Simulation summary

Task: estimate the LAK on r²SCAN geometries result for a Ga atom (bonded to 4 O; 3.10 Å from the defect) at interstitial H (charge +1; as a hydroxyl; nearest metals Ga at 2.2 Å, Zn at 2.3 Å, Zn at 2.4 Å, In at 3.1 Å and Ga at 3.1 Å) in amorphous InGaZnO4 of low density (4.75 g/cm³) (remark: such values missed their lab check; a learned potential made the glass; includes a lasting rearrangement of the glass; the sign means little, as η is near 1).
Answer: quadrupole coupling C_Q of ⁷¹Ga 14.6 MHz